Simulation summary

C14H10N4Se4 [P-1], pressurized to 1 GPa by HSE06+D3(BJ) → computed E_g 0.00 eV
α-tetrathiafulvalene (C6H4S4) [P21/c], at 8 GPa by rVV10 → computed E_g 0.68 eV
C10H14MgN4O8 [P-1], pressurized to 1 GPa by r²SCAN+rVV10 → computed E_g 3.44 eV
C28H16N2 [C2/c], pressurized to 3 GPa by DFT-LDA → computed E_g 1.39 eV